Calculated properties

Within r2SCAN+rVV10, BaMg2As2 [I4/mmm, No. 139] is found to have a theoretical band-gap energy of 0.9 eV. Sr2AgP [R-3m, No. 166] was studied in HSE06 hybrid DFT, where its theoretical band-gap energy equals 1.0 eV. Within HSE06 hybrid DFT, NaIn2UI6 [R3, No. 146] is found to have a theoretical band-gap energy of 2.9 eV. Within r2SCAN meta-GGA, TlC3H2Se [P-1, No. 2] is found to have a theoretical band-gap energy of 1.8 eV. La2Zn2O5 [Pnma] was studied in HSE06 hybrid DFT, where its theoretical band-gap energy equals 3.4 eV. Within HSE06 hybrid DFT, MnPS [Pmn21, No. 31] is found to have a theoretical band-gap energy of 0.0 eV. Within HSE06 hybrid DFT, Rb2PbNiCl6 [Fm-3m, No. 225] is found to have a theoretical band-gap energy of 3.3 eV. NaFeCr2O8 [C2/m, No. 12] was studied in HSE06 hybrid DFT, where its theoretical band-gap energy equals 3.1 eV. MoP5O15 [P21/m] was studied in HSE06 hybrid DFT, where its theoretical band-gap energy equals 1.0 eV. BaH2Te2O8 [P21/c] was studied in HSE06 hybrid DFT, where its theoretical band-gap energy equals 4.3 eV. Within HSE06 hybrid DFT, CoPtP [P4/nmm] is found to have a theoretical band-gap energy of 0.0 eV. Within r2SCAN meta-GGA, Pd9Cu2Au [P4/mmm, No. 123] is found to have a theoretical band-gap energy of 0.0 eV.